Calculated properties

| Compound | Symmetry | System | Functional | Remark | Result |
|---|---|---|---|---|---|
| monoclinic HfO2 | P21/c | N on O's site next to Ti on Hf's site, charge +2, spin 1/2, on the O site with 3 Hf at a mean 2.08 Å, about C1 symmetry, nucleus: O with 3 Hf at 2.04 to 2.12 Å, 2.8 Å from the atom with the most spin | PBEsol on HSE06 geometries | - | isotropic part of the ¹⁷O hyperfine tensor -5.12 MHz; A$_{dip}$(¹⁷O) (A∥ = A$_{iso}$ + 2A_dip) -3.91 MHz; electric quadrupole interaction constant eQV_zz/h of O-17 -0.72 MHz; net spin within the atom's Voronoi cell 0.024 electrons |
| monoclinic ZrO2 | P21/c | La on Zr's site next to Nb on Zr's site, charge -1, spin 1/2, about C1 symmetry, nucleus: O with 1 Nb at 1.98 Å, 1 Zr at 2.01 Å and 1 La at 2.27 Å, 1.98 Å from the atom with the most spin | HSE | - | isotropic part of the ¹⁷O hyperfine tensor 2.24 MHz; A$_{dip}$(¹⁷O) (A∥ = A$_{iso}$ + 2A_dip) -1.84 MHz; electric quadrupole interaction constant eQV_zz/h of O-17 2.15 MHz; η 0.63; net spin within the atom's Voronoi cell 0.010 electrons; site-projected net spin of p character (PAW sphere) -0.005 electrons |
| α-Al$_{2}$O$_{3}$ | - | F–C defect pair ($\mathrm{F_{O}}$–$\mathrm{C_{Al}}$), charge +3, spin 1/2, about C1 symmetry, nucleus: O with 3 Al at 1.88 to 2.00 Å, with the most spin | PBEsol on HSE06 geometries | - | isotropic part of the ¹⁷O hyperfine tensor -25.5 MHz; A$_{dip}$(¹⁷O) (A∥ = A$_{iso}$ + 2A_dip) -85.2 MHz; electric quadrupole interaction constant eQV_zz/h of O-17 -7.38 MHz; net spin within the atom's Voronoi cell 0.552 electrons |
| HfZrO$_{4}$ | Pc | Ti–C defect pair ($\mathrm{Ti_{Hf}}$–$\mathrm{C_{O}}$), polar orthorhombic phase, Hf and Zr in alternate (001) planes, charge -1, spin 1/2, on the O site with 2 Hf and 1 Zr at a mean 2.11 Å, about C1 symmetry, nucleus: O with 1 Hf at 2.07 Å, 2 Zr at 2.08 to 2.19 Å and 1 Ti at 2.42 Å, 2.79 Å from the atom with the most spin | HSE | this charge is never the stable one | isotropic part of the ¹⁷O hyperfine tensor -20.5 MHz; A$_{dip}$(¹⁷O) (A∥ = A$_{iso}$ + 2A_dip) -4.59 MHz; electric quadrupole interaction constant eQV_zz/h of O-17 -1.35 MHz; η 0.35; net spin within the atom's Voronoi cell 0.034 electrons; local s-channel spin population (PAW-sphere projection) 0.002 electrons |
| hafnon (HfSiO$_{4}$) | - | P–P defect pair ($\mathrm{P_{Si}}$–$\mathrm{P_{Si}}$), charge +1, spin 1/2, about C1 symmetry, nucleus: O with 1 P at 1.68 Å and 2 Hf at 2.13 to 2.15 Å, 1.68 Å from the atom with the most spin | DD-PBE0 on HSE06 geometries | this charge is never the stable one | isotropic part of the ¹⁷O hyperfine tensor -151 MHz; A$_{dip}$(¹⁷O) (A∥ = A$_{iso}$ + 2A_dip) -27.4 MHz; electric quadrupole interaction constant eQV_zz/h of O-17 -4.13 MHz; net spin within the atom's Voronoi cell 0.171 electrons |
| rutile GeO2 | P42/mnm | vacancy of O next to a vacancy of O, charge +1, spin 1/2, about C2h symmetry, nucleus: O with 3 Ge at 1.86 to 1.87 Å, 1.86 Å from the atom with the most spin, mean of 2 alike | DD-PBE0 on HSE06 geometries | - | isotropic part of the ¹⁷O hyperfine tensor -45.8 MHz; A$_{dip}$(¹⁷O) (A∥ = A$_{iso}$ + 2A_dip) -7.29 MHz; electric quadrupole interaction constant eQV_zz/h of O-17 7.78 MHz; net spin within the atom's Voronoi cell 0.045 electrons |
| low quartz (SiO$_{2}$) | - | Zr–C defect pair ($\mathrm{Zr_{Si}}$–$\mathrm{C_{O}}$), charge +1, spin 1/2, about C1 symmetry, nucleus: O with 2 Si at 1.60 to 1.62 Å, 2.88 Å from the atom with the most spin | r2SCAN on HSE06 geometries | a lower, rearranged state exists; in a test radical the isotropic part was over 25% off the all-electron value | isotropic part of the ¹⁷O hyperfine tensor -7.23 MHz; A$_{dip}$(¹⁷O) (A∥ = A$_{iso}$ + 2A_dip) -4.05 MHz |
| monoclinic Ga$_{2}$O$_{3}$ | - | vacancy–Li defect pair ($\mathrm{Vac_{O}}$–$\mathrm{Li_{Ga}}$), charge +2, spin 1, on the Ga site with 4 O at a mean 1.84 Å and the O site with 3 Ga at a mean 1.91 Å, about Cs symmetry, nucleus: O with 1 Li at 1.84 Å and 2 Ga at 1.89 to 2.02 Å, with the most spin, mean of 2 alike | HSE | - | isotropic part of the ¹⁷O hyperfine tensor -29.0 MHz; A$_{dip}$(¹⁷O) (A∥ = A$_{iso}$ + 2A_dip) -61.5 MHz; electric quadrupole interaction constant eQV_zz/h of O-17 -12.0 MHz; η 0.51; net spin within the atom's Voronoi cell 0.801 electrons; local s-channel spin population (PAW-sphere projection) 0.013 electrons |